According to CCSD(T)//PBE0-D3(BJ), the gas-phase reaction InCp + H2O → In(OH) + CpH (remark: not checked against measurements; the barrier from the reactants' complex may be much higher) has an activation enthalpy at 298 K (one step, from separated reactants) of 73.5 kJ/mol.

At the DFT (r2SCAN) level, N on O's site in amorphous In-Ga-Zn oxide (In:Ga:Zn = 2:2:1) (mean over sites, Fermi level at the conduction band minimum, against ½N2 and ½O2) (remark: a learned potential made the glass; not checked against measurements, and a related check on crystals missed; a single hole may be bound too weakly) shows a formation energy (charge 0) of 4.63 eV.

According to optB88-vdW//rev-vdW-DF2, Ti(NH3)Cl3* → Ti(HCl)(NH2)Cl2* on N/Ti-terminated TiN(100) (remark: the same calculation in rev-vdW-DF2 missed its lab check; further bonds break past the saddle) has an activation barrier from the adsorbed reactant of 1.83 eV.

According to hybrid DFT (HSE06), ZrO2 with niobium on 12.5% of its cation sites and charge-compensating vacancies on 3.12% of its cation sites, in the polar orthorhombic Pca2_1 phase (fully relaxed, single Zr27Nb4O64 SQS) (remark: not checked against measurements) has a calculated band gap (counting any defect levels) of 4.61 eV.

According to transition-state theory on rev-vdW-DF2//r2SCAN+rVV10 (no better than guessing on published processes), the initial uptake of WF6 with no inhibitor on clean Mo(110) compared with amorphous SiO2 with an OH density of 4.1 nm⁻² (at 10 Pa precursor) (remark: this method missed its lab check on sticking probabilities; first steps on ideal surfaces, not a film's selectivity; one patch of a glass that a learned potential made; the slab has a lower form; this approach missed its lab check on selectivity; uptake on Mo(110) may be too high) has a log10 of the uptake rate on Mo(110) over that on SiO2 (250 °C) of 7.2 and a log10 of the uptake rate on Mo(110) over that on SiO2 (400 °C) of 6.7.

According to r2SCAN+rVV10, initially bare Ag(100), after adsorbing 9.0 Br per nm² (1.33 nm² cell) (remark: a rebuilt layer, which a real surface needn't reach; from a provisional projection) has a mean ICOHP of the intact back bonds to Ag before the modification (surface Ag bonded to 2 Br of the added atoms) of -0.64 eV and a mean ICOHP of the intact back bonds to Ag after the modification (surface Ag bonded to 2 Br of the added atoms) of -0.58 eV.

At the r2SCAN+rVV10 level, EtSH adsorbed on GaN(0001), with OH on three in four of the top Ga atoms and H2O on the rest (non-dissociative adsorption, θ = 0.95 nm⁻²) (remark: not checked against measurements; the slab has an unscreened polarization field; the surface is metastable, as it has a lower form) shows an adsorption energy (negative if bound) of -0.53 eV.

At the r2SCAN + SOC level, Ca3Ag8 (space group Im-3m) (geometry optimized at the r²SCAN level) shows a product ρλ of resistivity and mean free path (constant mean free path) of 20.8 ×10⁻¹⁶ Ω m².

At the ωB97M-V//ωB97X-D3(BJ) level, gaseous NbF5(NH3) (name: amminepentafluoroniobium) shows a change in the cation's energy on relaxing from the neutral's geometry (the cation is in loosely held pieces) of -2.62 eV and a change in the anion's energy on relaxing from the neutral's geometry of -0.79 eV.

At the HSE06 on r2SCAN+rVV10 geometries level, an unsupported (-101) nanosheet comprising 8 cationic layers of m-HfO2 (P21/c) (1 O replaced by NH on each surface per 35 Å² cell) (remark: not checked against measurements) shows a surface energy (mean of both faces, relative to the crystal and free NH3 and H2O at 0 K) of 1.88 J/m2, an energy relative to the bulk monoclinic (P21/c) phase and free NH3 and H2O at 0 K of 507.5 meV per cation and an energy change from the bare film (per O replaced by NH, taking up NH3 and giving off H2O, negative if favorable) of 0.883 eV.

At the HSE06 ΔSCF on r2SCAN+rVV10 geometries level, a C atom (in C9H17N2O3Zr; bonded to 3 H and N; one of 4 alike) of the adsorbed product of the step O-Zr(C5H5)(NMe2)2* + O3 → O-Zr(NMe2)2(C5H5O3)* (earlier: ZrCp(NMe2)3 binds at O-H and loses NMe2 as HNMe2) on hydroxylated monoclinic ZrO2(-111), with 4.5 bridging OH per nm² (coverage 0.75 per nm²) (remark: not checked against measurements; the product may have lower forms) shows a core-level C 1s binding-energy shift (relative to C bonded to 3 H and N in gaseous ZrCp(NMe2)3) of -0.86 eV.

At the DFT (r2SCAN) level, a K_i center in α-quartz silica (total magnetization (μB): 1 for q = 0, 0 for q = -1, metastable minimum for q = -1) (remark: one charge is never the lowest (negative U); such barriers missed their lab check, and real ones can be far lower) shows a classical capture barrier from the configuration-coordinate curves (electron capture at charge 0) of 0.20 eV.

According to DLPNO-CCSD(T)/CBS//B3LYP-D4 plus ωB97M-V/SMD solvation, the aqueous cleavage of the Si-O bond of Si(OH)3-OSiH3 (a cluster model of SiO2) by HF2⁻ (1 further explicit water, etchant at 1 mol/L, associative path) (remark: this method missed its lab check; with so few waters the separated reactants lie too high, so the etchant seems too reactive) has a Gibbs energy barrier at 25 °C (largest rise from the reactants or any minimum reached first) of 41.0 kJ/mol and a log10 of the Eyring rate per bond in s⁻¹ (25 °C, 1 mol/L of etchant) of 5.6.

At the LAK + defect scattering theory level, a N_i center in zirconium trialuminide (Al3Zr) (space group Pm-3m) (remark: not checked against measurements) shows a residual resistivity in the dilute limit of 9.52 μΩ cm per at.%.

At the r2SCAN+rVV10 on rev-vdW-DF2 geometries level, an ordered monolayer of the phosphonic acid C12H27O3P (R-PO(OH)2 → RPO3H* + H*, R = dodecyl, H* on a surface anion) on clean monoclinic WO3(001) (1.84 molecules/nm², 1 per cell) (remark: not checked against measurements; protons moved, so the layer isn't quite the equation's product) shows a reaction energy per molecule (from the uncoated surface and the gas, negative if favourable) of -2.94 eV.

According to DFT (r2SCAN), monoclinic (P21/c) ZrO2 with Y on 6.25% of the cation sites and compensating vacancies on 1.56% of the O sites (clamped to the polar phase's (001) plane at +1% biaxial strain, in its own lowest orientation, one quasi-random Zr30Y2O63 cell) (remark: not checked against measurements) has a shortest edge of the pseudocubic cell of 5.138 Å, a middle edge of the pseudocubic cell of 5.302 Å and a longest edge of the pseudocubic cell of 5.349 Å.

According to CCSD(T)//PBE0-D3(BJ), the gas-phase reaction [AlCl2(OEt)]2 → 2 AlCl2(OEt) (remark: not checked against measurements) has a dissociation enthalpy at 298 K of 299.1 kJ/mol.

At the optB88-vdW//rev-vdW-DF2 level, the reaction CH3NCCH2* → CH2CNCH2* + H* on Si-terminated IrSi(011) (axes b < a < c) (remark: the same calculation in rev-vdW-DF2 missed its lab check) shows an activation barrier from the adsorbed reactant of 1.38 eV and an energy of the transition state relative to the gas-phase reactant of -1.12 eV.

According to DFT (r2SCAN), the 11 non-hydroxyl O atoms (those within 4 Å of the defect) at interstitial H (charge -1; as a hydroxyl; nearest metals Ga at 2.4 Å, Zn at 2.5 Å, Ga at 2.5 Å, Zn at 2.7 Å and Zn at 2.8 Å) in a-InGaZnO4 model prepared by cooling at 3 K/ps (remark: not checked against measurements; a learned potential made the glass; it may ionize in a larger cell; metals trap two of the electrons, and in HSE06 such forms are almost never as stable as charge +1; includes a lasting rearrangement of the glass; without the cell's charged background, about 0.2 eV higher per unit of positive charge) has a mean initial-state O 1s binding-energy shift (relative to the same atoms without the defect) of -0.14 eV.

According to PBE0-D3(BJ)/SMD//B3LYP-D4, the aqueous cleavage of the Si-O bond of Si(OSiH3)(OH)2-OSiH3 (a cluster model of SiO2) by acid hydrolysis with H3O⁺ (3 further explicit waters, etchant at 1 mol/L, associative path) (remark: this method missed its lab check; probably too high, as the hydronium must stay beside the bond) has a Gibbs energy of the reactant complex relative to the separated reactants (25 °C) of 25.8 kJ/mol, a Gibbs energy of the first transition state relative to the separated reactants (Si-O forms, 25 °C) of 85.5 kJ/mol, a Gibbs energy of the first intermediate relative to the separated reactants (adduct, 25 °C) of 83.4 kJ/mol, a Gibbs energy of the second transition state relative to the separated reactants (H transfer, 25 °C) of 87.3 kJ/mol, a Gibbs energy of the second intermediate relative to the separated reactants (adduct, 25 °C) of 79.6 kJ/mol and a Gibbs energy of the third transition state relative to the separated reactants (Si-O breaks and H transfer, 25 °C) of 83.4 kJ/mol.

At the transition-state theory on r2SCAN+rVV10 level, the reaction Si-CH3 + HCl → Si-Cl + CH4 of one molecule with one Si-CH3 bond in hydrogenated amorphous SiC with 42 atomic percent hydrogen (simulated as Si40C44H60) (at one 1.88 Å bond picked for a low transition state and as typical, with the attacked Si bonded to 4 C, and the leaving C to 3 H and 1 Si at angles of 106°, 108° and 120° to the bond) (remark: not checked against measurements; the glass is a bond-switching model; a higher saddle may lie on the way; no tunnelling or back reaction) shows a log10 of the prefactor in s⁻¹ (including the zero-point term, 25 °C) of 13.5, a log10 of the rate constant in s⁻¹ (once the molecule is beside the bond, 400 °C) of 6.5, a log10 of the rate per bond in s⁻¹ (in equilibrium with the gas at 1 bar, 400 °C) of -3.7, a log10 of the prefactor in s⁻¹ (including the zero-point term, 400 °C) of 13.1, a log10 of the rate constant in s⁻¹ (once the molecule is beside the bond, 900 °C) of 9.2 and a log10 of the rate per bond in s⁻¹ (in equilibrium with the gas at 1 bar, 900 °C) of 0.2.

At the DFT (PBEsol) level, anatase-phase TiO2 doped with 1 Ti-site and 1 interstitial Mg per 16-formula-unit cell (lowest arrangement found, stress-free, space group Pmm2, the ideal anatase cell's axes a ≤ b, single domain at 0 K and fixed strain) (remark: the same calculation in r2SCAN+rVV10 missed its lab check; the cell is polar, so this may be a frozen ferroelectric's response) shows a permittivity between fields of ±1 MV/cm (along a) of 87.2, a polarization induced by 1 MV/cm (along a) of 7.63 μC/cm² and an energy density stored at 1 MV/cm (along a) of 3.24 J/cm³.

According to B3LYP-D4/C-PCM with no outer waters, aqueous [Zn(SO3)(H2O)5] (octahedral, singlet, ligand bound by 1 O; ligand, in any protonation state: sulfite) has a O-H bond length of the most positive H of 0.971 Å, a zero-point energy of 350.3 kJ/mol and a coordination number of Zn of 6.

At the RPBE//r2SCAN+rVV10 level, the etch step ClF(g) → Cl (on the site's own Si) + F (on the site's own Si), with the surface's Si-Si (the named bond) and Si-F parted (the first reaction of ClF near the Si-Si back bond of (*Si)3SiF) on F-terminated Si(111) with one F per top-layer Si atom (1.15 nm^2 surface supercell) (remark: not checked against measurements) shows an adsorption energy before reaction (negative if bound) of 0.28 eV and a reaction energy (from the separated reactants to the product) of -2.71 eV.